First-principles data

We ran DFT (r2SCAN) on Ni8Rh6Zn in P-1 and found that its electrons per atom (filled shells, Ni 3d) is 8.7, its band centre from the Fermi level (filled shells, Ni 3d) is -2.20 eV, its electrons per atom (filled shells, Rh 4d) is 8.4, its band centre from the Fermi level (filled shells, Rh 4d) is -2.98 eV, its electrons per atom (filled shells, Zn 3d) is 10 and its band centre from the Fermi level (filled shells, Zn 3d) is -7.30 eV.
When tetragonal Al1 Cu1 Ni2 in #123 is calculated with DFT (r2SCAN), the electrons per atom (filled shells, Ni 3d) is 8.9, the band centre from the Fermi level (filled shells, Ni 3d) is -1.86 eV, the electrons per atom (filled shells, Cu 3d) is 9.7, the band centre from the Fermi level (filled shells, Cu 3d) is -3.34 eV, the electrons per atom (filled shells, Al 3p) is 2.4 and the band centre from the Fermi level (filled shells, Al 3p) is -4.40 eV.
We ran DFT (r2SCAN) on triclinic Au1 Ir1 La3 in #2 and found that its electrons per atom (filled shells, Au 5d) is 9.6 and its band centre from the Fermi level (filled shells, Au 5d) is -4.87 eV.
We ran DFT (r2SCAN) on tetragonal Ba2 Cu1 O4 Sc1 in #123 and found that its electrons per atom (filled shells, Ba 5p) is 5.9, its band centre from the valence band top (filled shells, Ba 5p) is -11.60 eV, its electrons per atom (filled shells, Cu 3d) is 9.5, its band centre from the valence band top (filled shells, Cu 3d) is -1.70 eV, its electrons per atom (filled shells, Sc 3d) is 1.3 and its band centre from the valence band top (filled shells, Sc 3d) is -2.82 eV.